Calculated properties

| Crystal | Symmetry | System | Method | Result |
|---|---|---|---|---|
| γ-CuBr (110) | - | 15.8 Å film | PBEsol | mean distance to the nearest neighbour 2.388 Å; distance between the film's outermost nuclei 14.19 Å; shortest distance between two atoms 2.355 Å |
| WSSe | P3̄m1 | sheet, 3 layers | r²SCAN+D3(BJ) | mean distance to the nearest neighbour 2.450 Å; height between the outermost atoms 16.01 Å; mean spacing of the layers 6.389 Å |
| Al₂GaP₂As (010) | Imm2 | 17.8 Å film | PBE | mean distance to the nearest neighbour 2.386 Å; distance between the film's outermost nuclei 16.20 Å; shortest distance between two atoms 2.344 Å |
| NiRuHf₂ (110) | P4/mmm | 4.5 Å film | PBE | mean distance to the nearest neighbour 2.567 Å; distance between the film's outermost nuclei 2.262 Å; shortest distance between two atoms 2.548 Å |
| ordered Zr₀.₅Ti₀.₅SeTe | Pm | sheet, 1 layer | PBE+D3(BJ) | mean distance to the nearest neighbour 2.653 Å; height between the outermost atoms 3.420 Å; lattice constant a 3.689 Å; lattice constant b 6.436 Å |
| ordered MoGe₀.₅Si₁.₅ (010) | Amm2 | 6.8 Å film | PBEsol | mean distance to the nearest neighbour 2.556 Å; distance between the film's outermost nuclei 4.851 Å; shortest distance between two atoms 2.482 Å |
| CaLi₂SiO₄ (100) | I4̄2m | 5.0 Å film | PBEsol | mean distance to the nearest neighbour 1.774 Å; distance between the film's outermost nuclei 4.295 Å; shortest distance between two atoms 1.621 Å |
| Ga2Al3P2As3 | R3m | (11-20) surface, 5.9 Å film | PBEsol | mean distance to the nearest neighbour 2.393 Å; distance between the film's outermost nuclei 4.512 Å; shortest distance between two atoms 2.323 Å |
| HgGeSe₂ (100) | Pmn2₁ | 7.8 Å film | PBEsol | mean distance to the nearest neighbour 2.436 Å; distance between the film's outermost nuclei 7.093 Å; shortest distance between two atoms 2.307 Å |
| ordered W₀.₅Mo₀.₅O₃ | Amm2 | sheet, 3 layers | rev-vdW-DF2 | mean distance to the nearest neighbour 1.811 Å; height between the outermost atoms 21.16 Å; mean spacing of the layers 7.382 Å |
| Ta₃CN₂ (010) | Amm2 | 4.6 Å film | PBE | mean distance to the nearest neighbour 2.028 Å; distance between the film's outermost nuclei 3.512 Å; shortest distance between two atoms 2.005 Å |
| InBiMnTe₄ | R3m | sheet, 2 layers | PBE+D3(BJ) | mean distance to the nearest neighbour 2.909 Å; height between the outermost atoms 24.05 Å; mean spacing of the layers 13.40 Å |